At the r2SCAN on HSE06 geometries level, a Rh atom occupying a Zr lattice site (Rh_Zr) in monoclinic ZrO₂ (charge +2, spin 3/2, about C1 symmetry, nucleus: Zr with 7 O at 2.03 to 2.29 Å, 3.8 Å from the atom with the most spin) (remark: not checked against measurements; a lower, rearranged state exists) shows a C_Q(⁹¹Zr) of -42.8 MHz.